Simulation summary

aqueous [Fe(CN)6]⁴⁻ (octahedral, singlet, ligand bound by 6 C; ligand, in any protonation state: cyanide) was studied in ωB97M-V/SMD//B3LYP-D4 with no outer waters, where its Wiberg bond order between iron and the coordinating carbon of the ligand equals 0.50.